β-phase Si$_{3}$N$_{4}$(0001) with mixed surface termination, 6.0 NH$_{2}$ plus 6.0 NH per nm², etch step (*N)2GeF2 + HF(g) → (*N)GeF3···*NH (HF adding across the Ge-N back bond; once the site has reacted with 1 HF; Ge in place of the reacting Si atom; the site also has a dative bond to *NH2), 1.50 nm² cell; r2SCAN+rVV10; d_Ge-F (new bond, product): 1.88 Å; d_N-H (new bond, product): 1.03 Å
Si$_{0.5}$Ge$_{0.5}$(100)-(2×1) surface, each dimer atom capped by one H, etch step (*Si)2(*SiH)GeF + HF(g) + H2O(g) → (*Si)2GeF2 + *SiH2 + H2O(g) (HF breaking the Ge-Si dimer bond, with H2O as the proton's relay), at a site where one Ge atom starts bonded to F at 1.76, Si at 2.40, Si at 2.41, Si at 2.45 Å, 1.22 nm² cell; r2SCAN+rVV10 (remark: one random arrangement of the alloy); d_Ge-F (new bond, product): 1.74 Å; d_Si-H (new bond, product): 1.48 Å
slab of Ge(111) whose top-layer atoms are each capped with one H, etch step (*Ge)3GeH + HF(g) + H2O(g) → (*Ge)3GeF + H2(g) + H2O(g) (HF replacing H, with H2O as the proton's relay), 1.25 nm² cell; r2SCAN+rVV10; equilibrium length of the product's new Ge-F bond: 1.77 Å